How well do first-principles methods describe Sm3CuSiS7 (P63)?

Density: calculated: r2SCAN 5.06 g/cm³; r2SCAN+rVV10 5.13 g/cm³; r2SCANh 5.07 g/cm³ | measured: 5.143 g/cm³ (hexagonal, calculated from X-ray cell)